ordered Mo0.5W0.5S2 (space group P21/c, No. 14), at 5 GPa by DFT (PBE) (remark: doubtful) → density of states within about 0.4 eV of the Fermi energy 0.836 states/eV per atom, largest local magnetic moment (spin contribution) 1.159 Bohr magnetons
Ti4PtPd3Si8 (space group Pm), +1.2% shear strain between [010] and [001] by DFT-LDA → density of states within about 0.4 eV of the Fermi energy 0.488 states/eV per atom
δ-molybdenum mononitride (space group P63mc, No. 186), -3% uniaxial strain along [0001] by DFT (PBEsol) (remark: doubtful: the average over energy may be far from the value at the Fermi level itself, and can even change the other way) → density of states within about 0.4 eV of the Fermi energy 0.377 states/eV per atom
ordered W0.25Mo0.75Te2 (space group Pm, No. 6), at 2 GPa by DFT-LDA → density of states within about 0.4 eV of the Fermi energy 0.333 states/eV per atom
MoSi8TaW2 (space group P2/m, No. 10) by SCAN → density of states within about 0.4 eV of the Fermi energy 0.222 states/eV per atom
NbNi9Al2 (space group P4/mmm), +1.5% uniaxial strain along [100], other dimensions held by PW91 (remark: doubtful) → density of states within about 0.4 eV of the Fermi energy 0.505 states/eV per atom
MnNiBr4 (space group P4/nbm) by DFT (PBEsol) → density of states within about 0.4 eV of the Fermi energy 0.567 states/eV per atom, DOS spin polarization near E_F 93.43 %
ordered Hf0.5Zr0.5MoN2 (space group Pmm2, No. 25), Pmm2 order with 46% unlike pairs by revPBE → density of states within about 0.4 eV of the Fermi energy 0.529 states/eV per atom
AgZr2 (space group Cmmm, No. 65) by DFT (PBE) → density of states within about 0.4 eV of the Fermi energy 1.378 states/eV per atom, energy relative to the ordered I4/mmm structure 161.8 meV per atom
ordered PtSSe0.5Te0.5 (space group C2/m, No. 12), +1% uniaxial strain along [010], other dimensions held by r2SCAN+D3(BJ) → density of states within about 0.4 eV of the Fermi energy 0.167 states/eV per atom, E(ε) − E(0) 1.115 meV per atom, uniaxial stress σ (positive in tension) 1.678 GPa
C8Ta5Zr3 (space group R-3m, No. 166), +0.8% uniaxial strain along [0001] by DFT (PBEsol) → density of states within about 0.4 eV of the Fermi energy 0.284 states/eV per atom, E(ε) − E(0) 0.982 meV per atom, uniaxial stress σ (positive in tension) 3.555 GPa
Ba3RhNbO7 (space group I4mm), -1.2% biaxial strain in the (100) plane by WC (remark: doubtful) → density of states within about 0.4 eV of the Fermi energy 0.230 states/eV per atom
Co3NiSi8 (space group C2/m, No. 12) by DFT (PBE) → density of states within about 0.4 eV of the Fermi energy 0.281 states/eV per atom
Fe4O12TeW (space group Cmmm, No. 65) by DFT (PBEsol) → density of states within about 0.4 eV of the Fermi energy 0.477 states/eV per atom, DOS spin polarization near E_F -59.65 %, largest local magnetic moment (spin contribution) 0.966 Bohr magnetons
β-disilver telluride, +0.8% biaxial strain in the (010) plane by DFT (PBEsol) (remark: doubtful) → density of states within about 0.4 eV of the Fermi energy 0.092 states/eV per atom
CuFeO8S2 (space group C2/m, No. 12) by DFT (PBEsol) (remark: doubtful) → density of states within about 0.4 eV of the Fermi energy 0.507 states/eV per atom, DOS spin polarization near E_F -44.51 %